Computed values

Within r²SCAN, Sr₃W₂O₇ (space group I4/mmm, No. 139) is found to have a mass density of 7.56 g/cc, a ΔE vs. competing phases of 168 meV per atom, a cohesive energy (E_coh) of 6.08 eV per atom and a density of states at the Fermi level of 0.33 per eV per atom.

Within r²SCAN, ZrSn2O6 (space group P-31m) is found to have a mass density of 6.41 g/cc, a ΔE vs. competing phases of 99 meV per atom and a cohesive energy (E_coh) of 5.64 eV per atom.